B₂PN, atomically thin sheet, +0.8% uniaxial strain along a shortest lattice vector; GFN1-xTB (tight binding); hole effective mass (harmonic mean over directions) 0.331 m0; E_strain 1.067 meV atom⁻¹; σ2D (uniaxial, tensile positive) 1.212 N/m
La2ScYO6 [P21/c]; r2SCAN; lowest optical phonon frequency at Γ (imaginary shown as negative) 86.81 cm⁻¹
Mg₂AuIn [Pmm2, no. 25]; PET-OMat-S (machine-learned potential); cell volume per atom 21.0 Å3/atom
Mg3Zn5Te8 [Pmm2], Pmm2 order with 25% unlike pairs; PBEsol; computed band-gap energy 1.46 eV